DFT results

According to r2SCAN meta-GGA, the (100) face of La3Sc (No. 44) (slab thickness = 9.0 Å) has a computed VBM–CBM gap of 0.0 eV.

At the DFT-LDA level, ordered Hf2.5Zr0.5N4 (No. 166) (remark: doubtful: it includes the strain energy of another functional's geometry) shows an alloy formation enthalpy from the Fd-3m parent compounds Hf3N4 and Zr3N4 of 4.107 meV/atom.